DFT results

compound  space group  case  functional  remark  result
non-crystalline In2O3  -  O atom (neighbours In at 2.07 Å (which has 5 O), In at 2.12 Å (6 O), In at 2.15 Å (6 O); 2.21 Å from the defect) at an O vacancy (charge +2; the missing O was bonded to 3 In; nearest metals In at 2.0 Å, In at 2.1 Å, In at 2.2 Å, In at 3.4 Å and In at 3.6 Å)  r2SCAN ΔSCF  not checked against measurements; a learned potential made the glass; without the cell's charged background, about 0.2 eV higher per unit of positive charge  ΔEB(O 1s) with respect to the pristine-film O average 0.32 eV
amorphous 1:2:1 indium-gallium-zinc oxide  -  O atom (neighbours Ga at 1.81 Å (which has 4 O), Zn at 1.95 Å (4 O), In at 2.19 Å (6 O)), melt-quench model no. 7, without defects  LAK ΔSCF on r2SCAN geometries  not checked against measurements; a learned potential made the glass  ΔEB(O 1s) with respect to the pristine-film O average -0.37 eV
a-GaZnO (Ga:Zn = 2:1)  -  O atom (neighbours Ga at 1.85 Å (which has 4 O), Ga at 1.87 Å (4 O), Ga at 1.97 Å (5 O)) (the lower in initial-state shift of 2 such), melt-quench model no. 3, without defects  r2SCAN ΔSCF  not checked against measurements; a learned potential made the glass  ΔEB(O 1s) with respect to the pristine-film O average 0.28 eV
amorphous In-Ga oxide (In:Ga = 3:1)  -  O atom (neighbours Ga at 1.86 Å (which has 5 O), Ga at 1.87 Å (5 O), In at 2.18 Å (5 O); 3.97 Å from the defect) at interstitial H (charge -1; as H on metal; nearest metals In at 1.8 Å, In at 1.9 Å, Ga at 2.8 Å, In at 3.1 Å and In at 3.4 Å)  HSE06 ΔSCF on r2SCAN geometries  not checked against measurements; a learned potential made the glass; usually not the lowest form at this charge; without the cell's charged background, about 0.2 eV higher per unit of positive charge  ΔEB(O 1s) with respect to the pristine-film O average 0.24 eV
amorphous 5:1:6 indium-gallium-zinc oxide  -  O atom (neighbours Ga at 1.88 Å (which has 4 O), Ga at 1.88 Å (4 O), In at 2.37 Å (5 O), In at 2.48 Å (6 O); 2.46 Å from the defect) at interstitial H (charge -1; as H on metal; nearest metals In at 1.8 Å, Ga at 2.2 Å, Zn at 2.6 Å, Zn at 2.7 Å and Ga at 2.9 Å)  LAK ΔSCF on r2SCAN geometries  not checked against measurements; a learned potential made the glass; usually not the lowest form at this charge; without the cell's charged background, about 0.2 eV higher per unit of positive charge  ΔEB(O 1s) with respect to the pristine-film O average 0.71 eV
a-InGaO (In:Ga = 2:1)  -  O atom (of a hydroxyl; neighbours Ga at 1.98 Å (which has 5 O), In at 2.11 Å (6 O), In at 2.22 Å (6 O); H at 1.004 and 2.26 Å; 1.0 Å from the defect) at two interstitial H from a split H2 (charge 0; as one H on metal and a hydroxyl; the metals nearest to either H are In at 1.7 Å, Ga at 2.5 Å, In at 2.7 Å, In at 2.8 Å and In at 3.0 Å)  HSE06 ΔSCF on r2SCAN geometries  a learned potential made the glass  ΔEB(O 1s) with respect to the pristine-film O average 1.86 eV
OH-terminated α-cristobalite SiO2(101) bearing 4.9 single Si–OH groups per square nanometer  -  O atom (in C10H28GeO2SbSi2; bonded to C and Ge; accepting an H bond from O; one of 2 alike) of the adsorbed product of the step O-Ge(OEt)3* + Sb(SiMe3)3 → O-Ge(OEt)2(Sb(SiMe3)2)* + SiMe3(OEt) (earlier: Ge(OEt)4 binds at O-H and loses OEt as EtOH), coverage 0.61 × 10¹⁴ cm⁻²  r2SCAN ΔSCF on r2SCAN+rVV10 geometries  not checked against measurements; the product may have lower forms; less sure, as electrons probably drifted into a level that the hole pulls down  core-level O 1s binding-energy shift (relative to O bonded to C and Ge in gaseous Ge(OEt)4) 0.10 eV; final-state (screening) part of the O 1s shift (relative to O bonded to C and Ge in gaseous Ge(OEt)4) -0.93 eV
monoclinic HfO2  -  silicon-indium pair (Si_{Hf}–In_{Hf}), charge -1, atom: O with 1 Si at 1.63 Å, 1 Hf at 2.04 Å and 1 In at 2.23 Å, 1.6 Å from the defect  PBEsol ΔSCF on r2SCAN geometries  such values missed their lab check  oxygen 1s core-electron binding energy minus its value at the same site in the defect-free lattice 0.54 eV; ΔEB(O 1s) relative to the perfect-crystal O site average 0.30 eV
SiO2/Si(001) stack compressed biaxially by 1.5%  -  O atom (bonded to 2 Si at 1.65 to 1.66 Å with an angle of 137°; 2.9 Å from the defect's centre; 0.4 Å into the Si from the interface) at a Si vacancy (charge +1; spin moment 1 μB; 2.1 Å into the Si from the interface) in a stack  r2SCAN ΔSCF on HSE06 geometries  atoms' shifts narrowly missed their lab check; one small model of the interface; the mean of any spin-split line; includes this model's interface dipole  oxygen 1s binding energy minus its average over the interior of the amorphous SiO2 lacking the defect -1.21 eV
a-GaZnO (Ga:Zn = 1:2)  -  O atom (neighbours Ga at 1.85 Å (which has 3 O), Ga at 1.90 Å (4 O), Ga at 1.90 Å (4 O); 1.91 Å from the defect) at an O vacancy holding one H (charge +1; as H on metal; the missing O was bonded to 3 Ga; nearest metals Ga at 1.8 Å, Ga at 1.9 Å, Ga at 2.5 Å, Zn at 3.4 Å and Zn at 3.6 Å)  LAK ΔSCF on r2SCAN geometries  not checked against measurements; a learned potential made the glass; includes a lasting rearrangement of the glass; without the cell's charged background, about 0.2 eV higher per unit of positive charge  ΔEB(O 1s) with respect to the pristine-film O average 0.94 eV
Ir(111), with a quarter layer of O in fcc hollows (2×2)  -  O atom (bonded to H and Si, and to Ir of the surface; donating an H bond to O) of intact adsorbed SiMe3(OH), coverage 0.98 per nm²  RPBE ΔSCF on r2SCAN+rVV10 geometries  not checked against measurements  core-level O 1s binding-energy shift (relative to O bonded to H and Si in gaseous SiMe3(OH), after adding the adsorbate-free surface's work function) -0.43 eV
rhombohedral perovskite LaAlO3  -  vacancy-hafnium pair (v_{Al}–Hf_{Al}), charge -2, atom: O with 1 Hf at 1.96 Å and 4 La at 2.36 to 2.96 Å, 1.9 Å from the defect  PBEsol ΔSCF on r2SCAN geometries  such values missed their lab check  O 1s core-level shift (CLS) referenced to the ideal bulk crystal -0.78 eV
amorphous In-Zn oxide (In:Zn = 2:1)  -  O atom (of a hydroxyl; neighbours In at 2.19 Å (which has 6 O), In at 2.22 Å (6 O), In at 2.25 Å (6 O); H at 1.012 Å; 1.01 Å from the defect) at interstitial H (charge +1; as a hydroxyl; nearest metals In at 2.6 Å, In at 2.7 Å, In at 2.8 Å, In at 2.9 Å and In at 3.0 Å)  HSE06 ΔSCF on r2SCAN geometries  a learned potential made the glass; without the cell's charged background, about 0.2 eV higher per unit of positive charge  ΔEB(O 1s) with respect to the pristine-film O average 1.23 eV
hexagonal La2O3  P-3m1  vanadium (V, which isn't a vacancy) on La's site, charge +2, atom: O with 1 V at 1.74 Å and 3 La at 2.48 Å, 1.7 Å from the defect  HSE06 ΔSCF on r2SCAN geometries  such values missed their lab check  oxygen 1s core-electron binding energy minus its value at the same site in the defect-free lattice 2.29 eV; ΔEB(O 1s) relative to the perfect-crystal O site average 2.43 eV
amorphous InGaZnO4 with 6.9 OH per nm²  -  O atom (in Cl2HOTi; bonded to H and Ti, and to Ga of the surface) of the adsorbed product of the step O-TiCl3* + H2O → O-TiCl2(OH)* + HCl (earlier: TiCl4 binds at O-H and loses Cl as HCl), coverage 0.86 per nm²  HSE06 ΔSCF on r2SCAN+rVV10 geometries  not checked against measurements; one small patch, and a learned potential made the glass; the surface is metastable, as it has a lower form; the product may have lower forms  O 1s core-level shift with respect to O bound to 2 H atoms in gaseous H2O -2.54 eV
sphalerite-type ZnS(110) with one H2S for each top-layer Zn, one third of them dissociated into SH and H  -  O atom (in OH; bonded to H, and to S of the surface; accepting an H bond from S, donating an H bond to S) of reacted atomic O (turned into OH (with H from the slab, on S)), coverage 0.82 × 10¹⁴ cm⁻²  HSE06 ΔSCF on r2SCAN+rVV10 geometries  not checked against measurements; the surface is metastable, as it has a lower form; other products may be lower; less sure, as electrons probably drifted into a level that the hole pulls down  O 1s core-level shift with respect to O bound to 2 H atoms in gaseous H2O -2.19 eV